Computed values

1. B3N2As (I-4m2), -3.6% strain applied along the [001] axis: PET-OMAD-S (machine-learned potential) E_strained − E_unstrained 13.70 meV per atom, tension-positive uniaxial stress -14.17 GPa
2. NiVBaP2 (I-4m2): GGA-PBEsol softest optical mode frequency at q = 0 (negative if unstable) 91.43 1/cm
3. AlHf2B6 (P6/mmm): MACE-MPA-0 (machine-learned potential) (remark: without LO-TO splitting) highest Γ-point phonon frequency 683 1/cm
4. PbCa3O5 (P-43m): DFT-LDA (remark: without LO-TO splitting) highest Γ-point phonon frequency 590 1/cm